Calculated properties

At the r2SCAN+rVV10 level, K2CeBiSe4 (space group P2/m) shows an electron DOS mass mde of 0.67 m_0, an effective density of states for electrons at T = 300 K of 1.4e+19 cm⁻³, an energy of the next same-spin conduction band above the lowest conduction band of 0.28 eV, a valence band DOS mass of 27 m_0, a valence band effective density of states Nv at 300 K of 3.6e+21 cm⁻³ and a VB1–VB2 splitting in the spin channel of the VBM of 1.47 eV. According to r2SCAN+rVV10, Sr2SnS4 (space group Cmmm) has a bulk modulus B0 of 44 GPa. At the r²SCAN level, LaNiRhGaSn (space group P4/nmm) shows a lanthanum electric field gradient (Vzz) of -1.85 ×10²¹ V/m², a η of the EFG at La of 0.00, an absolute value of the nuclear quadrupole coupling constant of lanthanum of 9.21 MHz, a highest NQR transition frequency for La of 1.97 MHz, a nickel electric field gradient (Vzz) of -1.67 ×10²¹ V/m² and a η of the EFG at Ni of 0.00. According to r²SCAN, Y3RhPd2Sn3 (space group P-62m) has an yttrium electric field gradient (Vzz) of -0.56 ×10²¹ V/m², a η of the EFG at Y of 0.46, a rhodium electric field gradient (Vzz) of 9.50 ×10²¹ V/m², a η of the EFG at Rh of 0.00, a palladium electric field gradient (Vzz) of 14.8 ×10²¹ V/m² and a η of the EFG at Pd of 0.00. According to r²SCAN, K4Be3O5 (space group C2/c) has an electron effective mass m* of 0.52 m_0. According to r²SCAN, Nb2VSn (space group Ama2) has a formation enthalpy of -0.17 eV/atom. At the r²SCAN level, Ca2Rh4CuSb3 (space group P-4m2) shows an absorptive part of the interband relative permittivity at 0.5 eV of 51, an absorptive part of the interband relative permittivity at 0.75 eV of 35, an absorptive part of the interband relative permittivity at 1 eV of 34, an absorptive part of the interband relative permittivity at 1.25 eV of 31, an absorptive part of the interband relative permittivity at 1.5 eV of 22 and an absorptive part of the interband relative permittivity at 2 eV of 13. At the r2SCAN+rVV10 level, ordered W0.75Mo0.25Te0.5Se0.5S (space group P3m1) shows a formation enthalpy of -0.59 eV/atom. According to r2SCAN shifted to the HSE06 gap, ordered Ga0.25Al0.75N (space group Pmn2_1) has a refractive index along the a axis at 589 nm of 2.08, a refractive index along the b axis at 589 nm of 2.08 and a real part of the refractive index for E ∥ c at 589 nm of 2.11. At the r2SCAN+U level, BaCoRhO6 (space group P1) shows a modulus of rigidity of 39.1 GPa, a modulus of elasticity in tension of 104 GPa, a Poisson's ratio (μ) of 0.33, a density ρ of 5.17 g/cm³, a hydrostatic bulk modulus of 98.4 GPa and an elastic anisotropy index Aᵁ of 1.1. At the r²SCAN level, La6RuAg5 (space group Cmmm) shows a lanthanum 5d occupation number per atom of 2.3, an occupied La 5d band centre relative to EF of -1.77 eV, a lanthanum 4f occupation number per atom of 0.2, an occupied La 4f band centre relative to EF of -1.54 eV, a ruthenium 4d occupation number per atom of 7.4 and an occupied Ru 4d band centre relative to EF of -1.73 eV. At the r²SCAN level, CsTaTeO6 (space group P312) shows an absolute value of the nuclear quadrupole coupling constant of tantalum of 825 MHz, a highest NQR transition frequency for Ta of 177 MHz, a tellurium electric field gradient (Vzz) of -0.31 ×10²¹ V/m², a η of the EFG at Te of 0.00, an oxygen electric field gradient (Vzz) of 9.37 ×10²¹ V/m² and a η of the EFG at O of 0.14. According to r2SCAN+rVV10, Li2Ga2Te3Se (space group C2) has a VB1–VB2 splitting of 0.17 eV. According to r²SCAN, ZrNiPtZn (space group I-4m2) has a L* (CIELAB colour) of 78, a CIELAB a* of 2, a color parameter b* of 1 and a CIELAB chroma C* of 3. According to r²SCAN, Mg8Pd2Sn (space group C2/m) has a N(EF) of 0.32 per eV per atom. At the r²SCAN level, ScInWO6 (space group P-31c) shows an absolute value of the nuclear quadrupole coupling constant of indium of 16.5 MHz, a highest NQR transition frequency for In of 2.76 MHz, a tungsten electric field gradient (Vzz) of 7.94 ×10²¹ V/m², a η of the EFG at W of 0.00, an oxygen electric field gradient (Vzz) of 4.62 ×10²¹ V/m² and a η of the EFG at O of 0.49. At the r2SCAN+rVV10 level, AsF5 (space group P63/mmc) shows a K/μ of 2.70, a vl of 2.64 km/s, a transverse sound velocity of 1.31 km/s, an average sound velocity of 1.47 km/s, a Debye temperature of 183 K and an amorphous limit of the lattice thermal conductivity of 0.51 W/(m K). According to r²SCAN, FeNi2Al3 (space group P4/mmm) has an iron electric field gradient (Vzz) of 2.67 ×10²¹ V/m², a η of the EFG at Fe of 0.00, a nickel electric field gradient (Vzz) of -0.24 ×10²¹ V/m², a η of the EFG at Ni of 0.00, an absolute value of the nuclear quadrupole coupling constant of nickel of 0.930 MHz and a highest NQR transition frequency for Ni of 0.465 MHz. At the r2SCAN+rVV10 level, SrAs2 (space group P2_1/m) shows a formation enthalpy of -0.92 eV/atom. According to r²SCAN, WCr2B4 (space group Immm) has a volume-normalized absorption cross section of a small nanosphere in water (400–700 nm) of 15 μm²/μm³ and a volume-normalized absorption cross section of a small nanosphere in water (700–1350 nm) of 3.7 μm²/μm³. According to r2SCAN+rVV10, C10H10HgI2N4 (space group P-1) has an electron DOS mass mde of 5.9 m_0, an effective density of states for electrons at T = 300 K of 3.6e+20 cm⁻³, a ΔE to next CB of 0.05 eV, a hole mass of 3.1 m_0, a valence band DOS mass of 4.6 m_0 and a valence band effective density of states Nv at 300 K of 2.5e+20 cm⁻³. According to r²SCAN, LaRhSn5 (space group P4/mmm) has an elastic stiffness C11 of 117 GPa, an elastic stiffness C12 of 56.1 GPa, an elastic stiffness C13 of 51.1 GPa, an elastic stiffness C33 of 110 GPa and an elastic stiffness C66 of 39.9 GPa. At the r²SCAN level, Cs3LuSb2O6 (space group P-3m1) shows an electron DOS mass mde of 2.3 m_0, an effective density of states for electrons at T = 300 K of 9e+19 cm⁻³, a ΔE to next CB of 0.00 eV, a hole mass of 1.2 m_0, a valence band DOS mass of 1.1 m_0 and a valence band effective density of states Nv at 300 K of 2.9e+19 cm⁻³. According to r2SCAN+rVV10, CsHgIBr2 (space group P2_1/m) has a closest Hg–Br contact distance of 2.62 Å, a closest Hg–I contact distance of 2.67 Å and a closest Cs–Br contact distance of 3.79 Å. At the r2SCAN+U level, KPuVBr6 (space group P-31c) shows a saturation magnetization of 0.29 T. At the r²SCAN level, Mg2In3Ga2 (space group P-1) shows a bulk modulus B0 of 49 GPa. According to r2SCAN with spin–orbit coupling, CsUVO6 (space group P21/c) has a valence-band spin-splitting energy of 0.00 meV, a spin-splitting coefficient αVB of 0.00 eV Å, a spin-splitting energy ΔE (CB) of 0.00 meV and a spin-splitting coefficient αCB of 0.00 eV Å. At the r2SCAN shifted to the HSE06 gap level, CaCd4F10 (space group I4/mmm) shows a long-wavelength limit of the optical refractive index n∞ of 1.56, an ε_inf of 2.45, a 589 nm refractive index of 1.58, a Δn(λ → ∞) of 0.000, a 589 nm birefringence of 0.000 and an Abbe number (νd) of 70. According to r²SCAN, Sc3AlO6 (space group R-3) has a bulk modulus B0 of 194 GPa. At the r2SCAN with spin–orbit coupling level, CaTi4N6 (space group Cmcm) shows a r2SCAN gap with SOC of 0.57 eV. At the r2SCAN+U+rVV10 level, Rb2WBr5Cl (space group Fmm2) shows a volume of 31.2 Å^3/atom. At the HSE06 level, BaAmF5 (space group C2/c) shows a calculated lowest direct bandgap of 3.82 eV.